First-principles data

Formula  Symmetry  Method  Result
W3F16  P-1  r2SCAN+rVV10  V/N 13.4 Å^3/atom
ordered CaHf$_{0.75}$Ti$_{0.25}$O$_{3}$  R$\bar{3}$, #148  r2SCAN  bulk modulus B 142 GPa